Simulation summary

TlAsO4 in Cmcm, (021) surface; r2SCAN+rVV10; surface energy 0.88 J/m2
(010) Cs3RbPtTe surface in Pmn21, No. 31; r2SCAN+rVV10; surface energy 0.29 J/m2
Cu2MgSnTe4 in I-42m, (110) surface; r2SCAN+rVV10 (remark: may be polar); surface energy 0.53 J/m2
(001) Fe7Al surface in I4/mmm, No. 139; DFT (r2SCAN); surface energy 2.18 J/m2
(100) ScTa3C3 surface in I4132, No. 214; DFT-PBEsol; surface energy 2.28 J/m2
(112) CuBeGaSe3 surface in Cm, No. 8; DFT (r2SCAN); surface energy 0.46 J/m2
Gd2GaHf3N3 in C2/m, (001) surface; DFT (r2SCAN); surface energy 1.67 J/m2
(0001) InSbTe3 surface in P321, No. 150; r2SCAN+rVV10; surface energy 0.11 J/m2
Cs3BiSe3 in P213, (100) surface; r2SCAN+rVV10; surface energy 0.24 J/m2
bismuth disulfide (BiS2) in Cmc21, No. 36, (130) face; r2SCAN+rVV10; surface energy 0.49 J/m2
(20-21) LaCo2Al9 surface in P6/mmm, No. 191, spin-unpolarized; DFT (r2SCAN); surface energy 1.31 J/m2
(10-2) Sc3TeS surface in P21/m, No. 11; DFT (r2SCAN); surface energy 0.93 J/m2